Simulation summary

| formula | symmetry | functional | total magnetic moment per atom [μ_B/atom] |
|---|---|---|---|
| tetragonal La4SnTe3 | I4/mmm | r2SCAN+rVV10 | 0.00 |
| monoclinic CuIrMg2O6 | P21/c | DFT (r2SCAN) | 0.00 |
| TaV2C | P63/mmc | DFT (r2SCAN) | 0.00 |
| rhombohedral GaGeO2 | R-3m | DFT (r2SCAN) | 0.00 |
| tetragonal As3Ca2Pd4 | I-4m2 | DFT (r2SCAN) | 0.00 |
| orthorhombic AuSi3Y2 | Fddd | DFT (r2SCAN) | 0.00 |
| rhombohedral O3SiZr | R-3 | r2SCAN+U+rVV10 | 0.00 |
| B1 OSr | - | r2SCAN0 | 0.00 |
| ZnSc2S4 | Fd-3m | DFT (r2SCAN) | 0.00 |
| orthorhombic Cs2Cu2Te4Ti | C222 | r2SCAN+rVV10 | 0.00 |
| monoclinic F7SnY | P21 | r2SCAN0 | 0.00 |
| tetragonal Nb3Ti2 | I4/mmm | DFT (r2SCAN) | 0.00 |
| orthorhombic Pd3Ru3Ta2 | Pmmm | DFT (r2SCAN) | 0.00 |
| SiAs4Se8 | F-43m | r2SCAN+rVV10 | 0.00 |
| tetragonal CuMnNiO4 | P4122 | r2SCAN+U | 0.57 |
| orthorhombic InRh2Si | Pmmn | DFT (r2SCAN) | 0.00 |
| tetragonal HfNTi | I41md | DFT (r2SCAN) | 0.00 |
| Li2Sn2S3 | P-1 | r2SCAN+rVV10 | 0.00 |
| monoclinic CaLaMgO6Ta | Pc | DFT (r2SCAN) | 0.00 |
| RbInTe2 | I4/mcm | r2SCAN+rVV10 | 0.00 |
| ScInF6 | R-3 | r2SCAN+rVV10 | 0.00 |
| tetragonal Ga2GeTe | P-4m2 | r2SCAN+rVV10 | 0.00 |
| L10 AuCu | - | DFT (r2SCAN) | 0.00 |
| hexagonal GeTi2 | P-62m | r2SCAN+rVV10 | 0.00 |